{"formula": "Ni9Al3C", "sg": "P4/mmm, No. 123", "case": "on the lattice of Ni9Ga3C", "xc": "LDA", "DOS within ~0.4 eV of EF [states/eV per atom]": 0.652}
{"formula": "PdNi5", "sg": "R32, No. 155", "case": "spins ferromagnetic", "xc": "PBE", "lattice parameter a [Å]": 4.412, "c lattice constant [Å]": 12.54, "crystal density [g/cc]": 9.421, "average nearest-neighbor distance [Å]": 2.519}